Relaxed structures from a DFT study of Sc on Hf's site near the interface of amorphous HfO2 on amorphous SiO2

They can include metastable forms and reference structures, such as a clean host or a free molecule. Learned potentials proposed many of the starting structures, and made any amorphous part.

A periodic cell (Hf39O150ScSi35, net moment 1 μB), relaxed in r2SCAN:
225
Lattice="11 0 0 0 11 0 0 0 24.3671" pbc="T T T"
O 5.236 10.157 0.021
O 7.002 3.684 0.068
Hf 8.019 7.354 0.132
Si 7.966 2.371 0.18
Sc 3.303 10.851 0.173
O 0.709 8.733 0.473
O 1.152 3.31 0.624
O 7.007 1.249 0.931
Hf 4.303 7.651 0.909
O 9.281 2.808 1.072
Hf 10.559 4.647 1.128
O 1.616 0.28 1.24
O 6.242 7.99 1.255
Hf 10.827 10.374 1.297
O 9.018 8.696 1.397
O 8.697 5.808 1.466
Hf 7.244 10.058 1.476
O 3.973 0.857 1.905
O 9.028 0.135 1.973
Hf 2.243 2.068 2.042
O 3.239 9.107 2.052
O 0.633 5.873 2.299
O 4.175 3.363 2.524
O 3.451 6.632 2.476
Hf 5.645 1.931 2.678
O 0.186 1.483 2.943
O 5.823 10.764 2.93
O 7.371 3.005 2.976
O 0.226 9.139 2.962
Hf 9.232 1.872 3.079
O 9.82 4.12 3.228
Hf 7.897 4.963 3.191
Hf 1.734 7.706 3.219
O 7.56 9.14 3.312
Hf 9.369 8.296 3.396
O 1.599 3.48 3.547
Hf 3.717 10.432 3.477
Hf 4.011 5.059 3.664
O 5.982 5.493 3.652
O 2.518 0.957 3.916
Hf 0.373 5.051 4.276
O 8.37 6.66 4.303
O 8.174 0.593 4.362
O 10.947 7.141 4.413
O 5.363 1.692 4.627
O 2.213 5.965 4.628
O 2.712 8.748 4.607
Hf 6.676 10.107 4.838
Hf 1.088 1.891 4.961
O 9.997 2.293 5.174
O 4.682 10.18 5.216
O 9.284 9.091 5.318
O 3.883 3.896 5.356
O 7.659 4.423 5.435
O 6.173 8.185 5.461
O 4.502 6.311 5.597
O 0.281 0.107 5.665
Hf 6.573 6.23 5.678
O 1.291 3.858 5.813
O 10.221 5.287 6.001
Hf 9.198 0.323 6.077
Hf 9.868 7.315 6.205
Hf 4.159 8.393 6.156
Hf 4.467 2.19 6.33
Hf 9.097 3.61 6.546
O 2.438 1.63 6.594
Hf 2.845 5.227 6.602
O 7.3 10.655 6.698
O 8.087 6.78 7.045
O 0.491 8.047 7.139
O 8.406 1.829 7.17
Hf 0.838 10.083 7.247
O 2.781 9.709 7.413
O 4.898 0.563 7.547
O 3.249 7.033 7.526
O 5.935 2.885 7.586
O 0.098 3.136 7.833
O 9.811 10.297 7.769
O 3.442 3.701 7.943
O 5.12 8.775 7.921
O 1.29 5.551 7.979
O 5.858 5.766 8.065
Hf 6.785 0.979 8.228
Hf 1.878 2.247 8.484
O 8.857 4.254 8.459
O 0.855 0.515 8.677
Hf 1.705 7.445 8.804
Hf 7.815 6.034 8.933
Hf 4.059 10.334 8.973
Hf 5.138 4.005 9.235
Hf 10.859 4.66 9.19
O 9.82 6.504 9.243
Hf 4.928 7.364 9.331
O 3.34 1.271 9.5
O 0.451 8.959 9.596
O 6.134 10.459 9.608
O 8.455 1.124 9.653
O 3.215 8.484 9.706
Hf 10.098 10.804 9.74
O 6.969 7.596 9.802
O 3.837 5.776 9.933
O 5.983 2.205 10.052
O 1.396 3.531 10.222
O 6.91 4.621 10.176
O 1.092 6.261 10.465
Hf 7.997 2.906 10.586
O 9.081 9.264 10.665
O 9.869 3.701 10.845
Hf 10.421 7.672 10.892
O 4.003 3.632 11.008
Hf 7.075 9.352 11.007
O 10.841 0.895 11.158
O 5.157 8.322 11.291
O 3.922 10.581 11.258
Hf 4.214 1.665 11.39
Hf 2.618 5.066 11.442
Hf 0.294 2.623 11.868
O 8.985 6.638 11.898
Si 4.201 9.294 12.195
O 7.368 10.886 12.185
O 2.38 1.886 12.321
O 7.87 2.434 12.449
O 0.385 7.873 12.568
O 5.445 1.565 12.904
O 1.048 4.36 12.948
O 3.504 5.916 12.986
O 7.28 8.212 12.998
O 2.938 8.695 12.998
Si 7.009 1.187 13.062
Si 8.411 7.053 13.329
O 5.229 9.738 13.404
Si 1.852 1.435 13.826
O 0.333 1.944 13.761
O 1.953 10.859 13.973
Si 0.083 7.602 14.122
O 9.659 4.169 14.248
O 7.72 5.862 14.167
Si 6.176 8.675 14.162
O 9.48 7.793 14.304
Si 0.259 4.561 14.41
Si 4.331 6.046 14.364
O 5.37 7.312 14.421
Si 2.313 9.358 14.356
O 7.411 0.928 14.606
O 5.075 4.615 14.588
O 0.456 6.14 14.654
O 2.811 2.163 14.88
O 0.99 8.65 14.935
Si 8.42 4.761 15.141
O 7.044 9.394 15.322
O 3.413 9.331 15.535
O 7.231 3.814 15.743
O 3.46 6.291 15.727
O 0.714 3.879 15.802
Si 7.664 10.864 15.775
Si 5.611 3.914 15.957
O 9.224 10.927 16.235
O 4.955 2.457 16.265
Si 3.401 2.01 16.377
O 9.157 5.446 16.404
O 3.09 0.527 16.906
O 0.314 1.445 16.866
Si 3.372 9.955 17.024
O 6.878 0.284 17.117
Si 0.899 2.962 17.117
O 5.064 4.831 17.199
Si 4.177 6.204 17.189
O 2.506 2.944 17.358
Si 10 0.679 17.456
O 5.268 7.368 17.458
O 4.792 9.856 17.693
O 2.375 9.086 17.945
Si 8.923 5.745 17.968
O 7.569 6.538 18.146
O 9.143 1.846 18.221
Si 6.177 10.371 18.232
O 3.054 6.472 18.324
O 0.162 3.496 18.466
O 10.15 6.624 18.514
Si 6.415 7.515 18.593
O 7.009 9.023 18.577
O 10.324 10.594 18.616
O 8.72 4.374 18.786
Si 2.588 7.883 19.022
Si 9.687 3.128 19.065
O 5.932 0.231 19.556
O 1.2 7.63 19.738
Si 10.658 7.268 19.9
O 5.894 7.094 20.071
Si 9.862 10.243 20.136
O 3.651 8.375 20.157
O 9.876 8.636 20.285
O 8.37 10.761 20.48
Si 6.967 0.506 20.749
O 9.649 2.871 20.677
O 7.166 2.096 20.815
O 10.465 6.182 21.092
Si 4.709 7.558 21.081
O 10.873 10.997 21.152
Si 8.331 2.858 21.63
O 3.907 6.298 21.7
O 7.781 4.327 22
O 6.276 10.999 22.113
O 5.384 8.509 22.226
Si 0.428 0.371 22.62
O 1.021 1.905 22.633
O 1.039 7.523 22.589
O 5.163 4.239 22.666
Si 10.67 6.604 22.65
O 2.548 4.18 22.817
Si 3.853 5.18 22.888
O 1.697 10.296 22.886
O 8.521 2.052 23.042
Si 6.656 4.63 23.141
O 9.414 7.45 23.146
Si 6.08 9.719 23.058
O 6.756 6.163 23.547
Si 1.587 8.721 23.509
Si 1.948 2.869 23.569
O 10.78 5.35 23.685
O 10.418 0.084 23.819
O 7.483 9.325 23.783
O 3.157 8.631 23.877
O 3.087 1.938 24.245
O 3.943 5.962 24.291

A periodic cell (Hf39O150ScSi35, charge -2, net moment 1 μB), relaxed in r2SCAN:
225
Lattice="11 0 0 0 11 0 0 0 24.3671" pbc="T T T"
O 7.03 3.664 0.048
O 5.23 10.152 0.006
Hf 8.032 7.341 0.143
Si 8.003 2.358 0.181
Sc 3.287 10.788 0.269
O 0.738 8.664 0.424
O 1.162 3.313 0.571
O 7.052 1.221 0.914
Hf 4.315 7.636 0.936
O 9.312 2.799 1.056
Hf 10.596 4.653 1.158
O 6.263 7.977 1.242
Hf 10.826 10.282 1.228
O 1.552 0.28 1.267
O 8.695 5.801 1.432
O 9.041 8.692 1.39
Hf 7.286 10.062 1.491
O 3.977 0.841 1.909
O 9.114 0.144 1.974
Hf 2.278 2.111 2.042
O 3.287 9.157 1.999
O 0.646 5.921 2.272
O 4.302 3.33 2.423
O 3.455 6.643 2.484
Hf 5.695 1.893 2.678
O 7.411 2.982 2.949
O 0.244 9.111 2.935
O 5.836 10.745 2.907
O 0.263 1.757 2.961
Hf 9.283 1.909 3.087
O 9.831 4.153 3.2
Hf 7.894 4.954 3.172
Hf 1.713 7.645 3.249
O 7.59 9.153 3.31
O 1.932 3.7 3.366
Hf 9.394 8.296 3.424
Hf 3.67 10.462 3.509
Hf 3.913 4.949 3.606
O 5.954 5.453 3.603
O 2.529 1.033 3.917
O 8.182 0.59 4.332
Hf 0.478 4.97 4.303
O 8.335 6.666 4.265
O 10.92 7.122 4.435
O 5.399 1.667 4.629
O 2.246 6.034 4.648
O 2.697 8.793 4.586
Hf 6.673 10.132 4.827
Hf 1.091 2.107 4.94
O 9.917 2.282 5.194
O 4.678 10.194 5.21
O 9.312 9.09 5.325
O 4.009 3.935 5.366
O 7.641 4.422 5.402
O 6.18 8.216 5.429
O 0.287 0.22 5.629
Hf 6.548 6.251 5.572
O 4.52 6.358 5.622
O 1.411 3.911 5.886
O 10.213 5.275 6.043
Hf 9.204 0.371 6.057
Hf 4.152 8.392 6.144
Hf 9.871 7.284 6.219
Hf 4.482 2.2 6.325
Hf 9.071 3.637 6.531
O 2.483 1.643 6.601
Hf 2.82 5.206 6.591
O 7.302 10.665 6.689
O 8.045 6.753 7.02
Hf 0.858 10.129 7.139
O 8.385 1.842 7.18
O 0.476 8.076 7.154
O 2.792 9.726 7.373
O 4.905 0.567 7.545
O 3.202 7.06 7.521
O 5.94 2.886 7.614
O 9.847 10.328 7.739
O 5.109 8.775 7.913
O 0.027 3.053 8.011
O 3.452 3.714 7.971
O 1.274 5.553 8.05
O 5.799 5.761 8.144
Hf 6.792 0.977 8.223
Hf 1.862 2.266 8.425
O 8.811 4.25 8.471
O 0.925 0.46 8.649
Hf 1.677 7.456 8.805
Hf 7.778 6.023 8.912
Hf 4.021 10.357 8.945
Hf 5.124 4.012 9.244
Hf 10.836 4.644 9.203
O 9.774 6.506 9.266
Hf 4.901 7.377 9.327
O 3.33 1.292 9.506
O 6.109 10.454 9.607
O 8.447 1.096 9.659
O 3.193 8.517 9.7
O 0.421 8.953 9.652
Hf 10.144 10.774 9.703
O 6.946 7.593 9.813
O 3.789 5.81 9.96
O 5.974 2.197 10.072
O 6.908 4.613 10.201
O 1.406 3.57 10.275
O 1.066 6.3 10.517
Hf 7.997 2.897 10.563
O 9.061 9.27 10.654
O 9.852 3.706 10.885
Hf 10.398 7.664 10.904
O 4.004 3.652 11.032
Hf 7.061 9.356 10.976
O 10.863 0.905 11.115
O 5.138 8.329 11.31
O 3.901 10.595 11.271
Hf 4.212 1.68 11.368
Hf 2.588 5.079 11.425
Hf 0.295 2.624 11.847
O 8.981 6.633 11.959
Si 4.178 9.306 12.196
O 7.324 10.859 12.211
O 2.381 1.879 12.333
O 7.858 2.415 12.437
O 0.333 7.934 12.603
O 5.421 1.571 12.918
O 1.019 4.357 12.97
O 3.465 5.918 13.009
O 7.253 8.211 13.016
O 2.912 8.702 13.006
Si 6.982 1.185 13.05
Si 8.389 7.069 13.367
O 5.181 9.742 13.435
Si 1.836 1.432 13.82
O 0.316 1.932 13.754
O 1.938 10.86 14.02
Si 0.045 7.622 14.144
O 7.698 5.878 14.214
Si 6.143 8.678 14.161
O 9.628 4.154 14.265
Si 0.227 4.565 14.405
Si 4.302 6.047 14.367
O 5.343 7.312 14.44
O 9.444 7.817 14.36
Si 2.296 9.351 14.369
O 7.388 0.939 14.606
O 5.054 4.617 14.602
O 0.401 6.147 14.659
O 2.782 2.164 14.892
O 0.982 8.64 14.972
Si 8.398 4.753 15.153
O 7.009 9.398 15.33
O 3.397 9.316 15.556
O 3.441 6.282 15.743
O 7.208 3.805 15.757
O 0.694 3.889 15.803
Si 7.634 10.867 15.762
Si 5.589 3.911 15.962
O 9.196 10.927 16.226
O 4.931 2.456 16.278
Si 3.378 2.005 16.378
O 9.144 5.413 16.425
O 3.08 0.521 16.918
O 0.293 1.445 16.853
Si 3.36 9.948 17.038
O 6.855 0.286 17.113
Si 0.878 2.962 17.104
O 5.054 4.827 17.213
Si 4.173 6.202 17.193
Si 9.981 0.673 17.441
O 2.482 2.935 17.365
O 5.267 7.368 17.447
O 4.774 9.857 17.729
Si 8.91 5.726 17.982
O 2.367 9.082 17.97
O 9.13 1.838 18.217
O 7.562 6.53 18.153
Si 6.173 10.37 18.234
O 3.063 6.47 18.341
O 0.143 3.493 18.457
O 10.142 6.602 18.516
Si 6.409 7.513 18.588
O 7.009 9.02 18.563
O 10.315 10.58 18.587
O 8.701 4.36 18.808
Si 2.585 7.875 19.042
Si 9.677 3.115 19.067
O 5.953 0.226 19.563
O 1.191 7.6 19.731
Si 10.648 7.246 19.904
O 5.88 7.093 20.059
Si 9.88 10.231 20.118
O 3.637 8.364 20.183
O 9.872 8.624 20.26
O 8.396 10.758 20.475
O 9.67 2.849 20.673
Si 6.991 0.499 20.756
O 7.192 2.089 20.806
O 10.438 6.165 21.089
Si 4.713 7.553 21.099
O 10.928 10.97 21.1
Si 8.355 2.844 21.635
O 3.928 6.285 21.713
O 7.809 4.316 21.988
O 6.302 10.996 22.113
O 5.417 8.516 22.204
O 1.044 7.495 22.533
Si 0.467 0.328 22.588
O 1.047 1.864 22.599
O 5.196 4.226 22.646
Si 10.664 6.59 22.654
O 2.588 4.138 22.792
Si 3.879 5.153 22.899
O 1.726 10.248 22.859
O 8.546 2.033 23.034
Si 6.685 4.62 23.135
O 9.419 7.462 23.134
Si 6.093 9.72 23.07
O 6.78 6.157 23.518
Si 1.624 8.668 23.468
Si 1.967 2.832 23.554
O 10.421 0.013 23.745
O 10.781 5.345 23.679
O 3.184 8.557 23.846
O 7.497 9.329 23.786
O 3.086 1.889 24.235
O 3.974 5.925 24.302

A periodic cell (Hf39O150ScSi35, charge -1), relaxed in r2SCAN:
225
Lattice="11 0 0 0 11 0 0 0 24.3671" pbc="T T T"
O 5.257 10.141 0.025
O 7.019 3.697 0.064
Si 7.976 2.38 0.191
Hf 8.043 7.352 0.152
Sc 3.33 10.855 0.18
O 0.728 8.769 0.49
O 1.168 3.305 0.569
O 7.007 1.262 0.929
Hf 4.324 7.665 0.905
O 9.293 2.812 1.075
O 1.652 0.291 1.23
Hf 10.611 4.642 1.157
O 6.266 7.985 1.251
Hf 10.852 10.423 1.338
O 9.029 8.702 1.403
O 8.718 5.819 1.479
Hf 7.258 10.06 1.484
O 4.003 0.873 1.892
O 9.02 0.144 1.964
Hf 2.264 2.094 2.018
O 3.272 9.129 2.032
O 0.666 5.902 2.281
O 4.215 3.377 2.517
O 3.482 6.647 2.462
Hf 5.665 1.934 2.686
O 0.176 1.429 2.909
O 5.832 10.759 2.926
O 7.384 3.021 2.973
O 0.236 9.147 2.966
Hf 9.247 1.879 3.082
O 9.843 4.134 3.227
Hf 7.926 4.971 3.205
Hf 1.731 7.689 3.197
O 7.573 9.14 3.318
O 1.566 3.483 3.389
Hf 9.386 8.297 3.398
Hf 3.715 10.45 3.475
O 6.009 5.508 3.647
Hf 4.037 5.071 3.663
O 2.55 1.007 3.908
Hf 0.428 5.02 4.306
O 8.38 6.671 4.325
O 8.178 0.598 4.353
O 10.956 7.126 4.406
O 5.392 1.669 4.635
O 2.237 5.982 4.59
O 2.704 8.755 4.586
Hf 6.674 10.106 4.839
Hf 1.132 1.995 4.946
O 10.005 2.315 5.16
O 4.679 10.165 5.204
O 3.912 3.878 5.333
O 9.317 9.105 5.308
O 7.67 4.422 5.446
O 6.17 8.18 5.451
O 0.302 0.17 5.646
O 4.51 6.288 5.588
Hf 6.572 6.229 5.676
O 1.294 3.88 5.81
O 10.209 5.299 6.015
Hf 9.219 0.341 6.053
Hf 4.14 8.362 6.134
Hf 9.858 7.304 6.196
Hf 4.472 2.185 6.323
O 2.443 1.633 6.593
Hf 9.118 3.615 6.554
Hf 2.776 5.154 6.573
O 7.317 10.643 6.692
O 8.399 1.829 7.148
O 8.077 6.79 7.058
O 0.478 8.041 7.142
Hf 0.857 10.082 7.176
O 2.796 9.705 7.369
O 4.905 0.547 7.534
O 3.182 7.012 7.471
O 5.934 2.874 7.589
O 9.838 10.307 7.742
O 3.435 3.684 7.942
O 5.104 8.741 7.905
O 0.027 3.04 8.002
O 1.268 5.511 8.03
O 5.844 5.758 8.078
Hf 6.794 0.964 8.213
Hf 1.849 2.235 8.469
O 8.825 4.241 8.472
O 0.917 0.443 8.66
Hf 1.687 7.417 8.794
Hf 7.806 6.021 8.934
Hf 4.039 10.329 8.944
Hf 5.131 3.995 9.224
Hf 10.843 4.623 9.224
O 9.798 6.482 9.282
Hf 4.919 7.355 9.33
O 3.341 1.267 9.495
O 8.453 1.097 9.641
O 0.435 8.932 9.617
O 6.121 10.437 9.593
O 3.203 8.475 9.68
Hf 10.13 10.77 9.71
O 6.955 7.579 9.819
O 3.814 5.773 9.926
O 5.981 2.188 10.047
O 6.898 4.607 10.183
O 1.408 3.535 10.269
O 1.09 6.269 10.504
Hf 7.994 2.888 10.564
O 9.074 9.257 10.654
O 9.853 3.69 10.887
Hf 10.42 7.659 10.906
O 4.011 3.629 11.008
Hf 7.071 9.345 10.986
O 10.862 0.895 11.114
O 5.144 8.315 11.298
O 3.905 10.571 11.256
Hf 4.212 1.658 11.37
Hf 2.607 5.055 11.429
Hf 0.292 2.608 11.87
O 8.993 6.633 11.946
Si 4.19 9.291 12.195
O 7.345 10.867 12.188
O 2.387 1.875 12.329
O 7.86 2.416 12.434
O 0.363 7.915 12.593
O 5.431 1.556 12.903
Si 6.994 1.178 13.049
O 1.034 4.345 12.967
O 3.49 5.902 12.993
O 7.272 8.213 13.01
O 2.933 8.684 13.01
Si 8.408 7.066 13.361
O 5.208 9.738 13.415
Si 1.856 1.426 13.827
O 0.329 1.908 13.761
O 1.982 10.855 14.005
Si 0.07 7.619 14.14
O 7.718 5.88 14.212
Si 6.16 8.674 14.16
O 9.644 4.16 14.265
O 9.469 7.816 14.343
Si 0.245 4.564 14.412
Si 4.32 6.041 14.361
O 5.356 7.309 14.42
Si 2.322 9.346 14.372
O 7.405 0.927 14.597
O 5.073 4.615 14.598
O 0.431 6.145 14.655
O 2.797 2.176 14.887
O 0.997 8.646 14.962
Si 8.415 4.76 15.161
O 7.02 9.395 15.33
O 3.42 9.31 15.558
O 3.454 6.286 15.731
O 7.224 3.814 15.763
O 0.703 3.881 15.806
Si 7.637 10.866 15.771
Si 5.604 3.918 15.968
O 4.94 2.465 16.28
O 9.191 10.924 16.255
Si 3.388 2.014 16.378
O 9.166 5.425 16.428
O 3.087 0.525 16.898
O 0.29 1.444 16.868
Si 3.362 9.953 17.037
O 6.831 0.298 17.1
Si 0.881 2.96 17.115
O 5.062 4.838 17.211
Si 4.183 6.215 17.186
O 2.486 2.934 17.368
O 5.284 7.376 17.435
Si 9.979 0.678 17.465
O 4.764 9.857 17.747
Si 8.927 5.741 17.986
O 2.353 9.096 17.959
O 7.585 6.557 18.147
O 9.123 1.847 18.229
Si 6.164 10.385 18.235
O 3.07 6.493 18.329
O 0.144 3.496 18.465
O 10.162 6.607 18.535
Si 6.423 7.532 18.577
O 7.014 9.042 18.555
O 10.317 10.6 18.625
O 8.705 4.376 18.811
Si 2.589 7.895 19.035
Si 9.675 3.126 19.075
O 5.941 0.245 19.562
O 1.207 7.621 19.753
Si 10.665 7.259 19.919
O 5.895 7.116 20.051
Si 9.862 10.238 20.147
O 3.651 8.393 20.164
O 9.878 8.63 20.282
O 8.369 10.751 20.487
O 9.658 2.863 20.683
Si 6.973 0.509 20.76
O 7.179 2.098 20.821
O 10.477 6.18 21.113
Si 4.718 7.572 21.078
O 10.87 10.988 21.164
Si 8.342 2.859 21.642
O 3.924 6.302 21.681
O 7.799 4.332 21.997
O 6.278 0.002 22.119
O 5.405 8.514 22.217
Si 0.445 0.373 22.625
O 1.048 1.902 22.59
O 1.044 7.531 22.608
O 5.186 4.252 22.654
Si 10.679 6.61 22.675
O 2.572 4.182 22.783
Si 3.871 5.188 22.876
O 1.709 10.297 22.876
O 8.527 2.053 23.049
Si 6.676 4.643 23.141
O 9.422 7.465 23.147
Si 6.102 9.716 23.064
Si 1.975 2.865 23.532
O 6.777 6.176 23.538
Si 1.597 8.734 23.523
O 10.785 5.359 23.705
O 10.447 0.111 23.838
O 7.506 9.328 23.78
O 3.171 8.633 23.866
O 3.117 1.937 24.202
O 3.956 5.973 24.273

A periodic cell (Hf39O150ScSi35, charge -1), relaxed in r2SCAN:
225
Lattice="11 0 0 0 11 0 0 0 24.3671" pbc="T T T"
O 6.92 3.609 0.086
Si 7.937 2.346 0.215
Hf 7.944 7.291 0.235
O 1.107 3.369 0.641
Hf 4.239 7.789 0.812
O 6.981 1.214 0.949
O 1.693 0.328 1.131
O 9.247 2.803 1.09
O 0.855 8.43 1.057
Hf 10.533 4.622 1.192
O 6.196 8.004 1.249
O 9.043 8.653 1.418
Hf 7.263 10.051 1.476
O 8.649 5.802 1.557
Hf 10.975 10.411 1.553
O 9.089 0.152 1.767
O 4.031 0.897 1.854
Hf 2.312 2.124 1.995
O 3.262 9.099 2.082
O 0.636 5.857 2.287
O 3.462 6.643 2.375
O 4.191 3.399 2.539
Hf 5.641 1.939 2.688
O 0.144 1.273 2.877
O 5.83 10.75 2.921
O 7.372 3 2.988
Hf 9.242 1.855 3.059
Hf 1.707 7.708 3.07
O 9.825 4.085 3.243
O 0.153 9.338 3.188
Hf 7.909 4.938 3.296
O 7.553 9.123 3.297
O 1.489 3.412 3.392
Hf 9.354 8.281 3.414
Hf 3.728 10.456 3.436
Hf 4.038 5.128 3.646
O 6.011 5.523 3.682
O 2.545 1.002 3.871
O 8.208 0.54 4.272
Hf 0.434 5.009 4.29
O 8.371 6.673 4.38
O 10.939 7.128 4.357
O 2.237 5.955 4.546
O 2.682 8.724 4.549
O 5.386 1.655 4.633
Hf 6.651 10.077 4.832
Hf 1.139 1.967 4.943
O 10.005 2.279 5.133
O 4.661 10.156 5.188
O 3.915 3.881 5.314
O 9.257 9.095 5.33
O 6.147 8.165 5.447
O 7.676 4.416 5.477
O 4.482 6.29 5.576
O 0.3 0.149 5.655
Hf 6.549 6.226 5.731
O 1.293 3.863 5.807
Hf 9.215 0.31 6.02
O 10.214 5.289 6
Hf 4.088 8.359 6.096
Hf 9.846 7.286 6.173
Hf 4.468 2.194 6.312
O 2.445 1.625 6.582
Hf 9.15 3.588 6.561
Hf 2.769 5.142 6.55
O 7.297 10.654 6.658
O 8.398 1.812 7.116
O 8.083 6.797 7.074
O 0.463 8.021 7.129
Hf 0.835 10.06 7.185
O 2.778 9.697 7.36
O 4.897 0.549 7.524
O 3.169 7.002 7.458
O 5.936 2.871 7.578
O 9.816 10.313 7.736
O 3.435 3.677 7.926
O 5.085 8.736 7.882
O 0.017 3.034 7.991
O 1.264 5.496 8.029
O 5.854 5.758 8.036
Hf 6.789 0.964 8.194
Hf 1.846 2.227 8.458
O 8.823 4.228 8.472
O 0.905 0.443 8.656
Hf 1.682 7.404 8.779
Hf 7.814 6.017 8.935
Hf 4.037 10.319 8.924
Hf 5.128 3.988 9.211
Hf 10.844 4.616 9.228
O 9.797 6.466 9.302
Hf 4.915 7.355 9.307
O 3.333 1.259 9.487
O 8.451 1.105 9.621
O 0.432 8.929 9.591
O 6.122 10.43 9.572
O 3.199 8.463 9.67
Hf 10.118 10.776 9.702
O 6.949 7.573 9.806
O 3.825 5.761 9.906
O 5.978 2.183 10.034
O 6.888 4.608 10.17
O 1.407 3.524 10.262
Hf 7.995 2.893 10.545
O 1.098 6.268 10.504
O 9.074 9.249 10.642
O 9.857 3.682 10.888
Hf 10.433 7.665 10.907
O 4.011 3.619 10.993
Hf 7.069 9.34 10.97
O 10.852 0.89 11.116
O 3.905 10.564 11.248
O 5.146 8.312 11.287
Hf 4.215 1.649 11.358
Hf 2.614 5.049 11.415
Hf 0.296 2.598 11.873
O 9.027 6.631 11.966
Si 4.201 9.29 12.191
O 7.353 10.872 12.156
O 2.395 1.872 12.33
O 7.86 2.421 12.414
O 0.384 7.953 12.586
O 5.437 1.55 12.891
Si 7.004 1.178 13.026
O 1.04 4.338 12.967
O 3.504 5.898 12.97
O 7.292 8.213 12.996
O 2.963 8.683 13.035
Si 8.438 7.083 13.374
O 5.231 9.742 13.399
Si 1.873 1.429 13.833
O 0.34 1.893 13.762
O 2.029 10.861 14.027
Si 0.096 7.644 14.132
Si 6.178 8.674 14.144
O 7.749 5.912 14.247
O 9.653 4.167 14.272
Si 4.332 6.045 14.339
O 9.496 7.854 14.342
Si 0.253 4.576 14.41
O 5.368 7.311 14.398
Si 2.364 9.352 14.4
O 7.439 0.92 14.567
O 5.088 4.623 14.587
O 0.438 6.16 14.631
O 2.798 2.198 14.893
O 1.032 8.651 14.971
Si 8.436 4.773 15.182
O 7.043 9.389 15.312
O 3.456 9.318 15.596
O 3.456 6.298 15.701
O 7.233 3.834 15.775
O 0.71 3.906 15.813
Si 7.638 10.87 15.754
Si 5.61 3.937 15.966
O 4.938 2.49 16.287
O 9.172 10.938 16.298
Si 3.386 2.031 16.386
O 9.205 5.412 16.454
O 3.092 0.538 16.9
O 0.269 1.476 16.87
O 6.768 0.305 17.038
Si 0.874 2.984 17.125
Si 3.365 9.969 17.076
O 5.062 4.868 17.198
Si 4.177 6.239 17.16
O 2.479 2.944 17.379
O 5.269 7.41 17.412
Si 9.978 0.698 17.491
O 4.734 9.89 17.858
Si 8.928 5.753 18.002
O 2.328 9.106 17.968
O 7.559 6.536 18.098
Si 6.188 10.388 18.216
O 9.124 1.852 18.284
O 3.059 6.508 18.298
O 0.138 3.512 18.483
Si 6.428 7.546 18.537
O 7.054 9.042 18.479
O 10.131 6.651 18.574
O 10.362 10.619 18.637
O 8.707 4.397 18.843
Si 2.586 7.897 19.033
Si 9.673 3.145 19.113
O 6.104 0.235 19.555
O 1.235 7.577 19.797
O 5.92 7.164 20.029
Si 10.681 7.268 19.958
O 3.663 8.398 20.141
Si 10.009 10.272 20.188
O 9.958 8.667 20.339
O 8.547 10.823 20.613
O 9.651 2.903 20.728
Si 7.081 0.479 20.793
O 7.193 2.074 20.89
Si 4.706 7.549 21.045
O 10.463 6.183 21.139
O 0.146 10.971 21.114
O 3.903 6.244 21.558
Si 8.344 2.855 21.701
O 7.724 4.298 22.069
O 6.326 10.902 22.091
O 5.356 8.419 22.269
O 2.603 0.076 22.428
Si 1.035 0.3 22.427
O 5.066 4.245 22.72
Si 10.52 6.537 22.727
O 0.838 1.898 22.833
O 2.429 4.24 22.758
Si 3.76 5.221 22.829
O 0.86 7.465 22.905
O 8.546 2.013 23.097
O 9.236 7.378 23.14
Si 6.089 9.647 23.055
Si 6.571 4.591 23.193
Si 1.869 2.945 23.586
O 6.675 6.107 23.645
O 0.468 10.109 23.557
O 10.578 5.244 23.698
O 7.486 9.299 23.81
Si 1.306 8.653 23.886
O 2.904 8.851 23.887
O 3.796 6.134 24.147
Sc 3.378 0.04 24.286
O 3.103 2.161 24.282
O 5.193 10.065 24.351
